At the DFT (r2SCAN) level, the (0 1 0) surface of V$_{2}$As$_{24}$O$_{41}$ (P222, no. 16) (remark: perhaps lowered by a distortion) shows a surface formation energy of 0.13 J m⁻². According to r²SCAN+rVV10, the (12$\bar{3}$1) surface of Ni$_{3}$Co$_{4}$ (P6$_{3}$/m, no. 176) has a surface formation energy of 2.81 J m⁻². At the r²SCAN+rVV10 level, the (20$\bar{2}$1) surface of ZnFe$_{2}$ (P$\bar{3}$m1, no. 164) shows a surface formation energy of 2.24 J m⁻². At the r²SCAN+rVV10 level, the (0 0 1) surface of Si$_{2}$Se (Pmmn, no. 59) shows a surface formation energy of 0.22 J m⁻².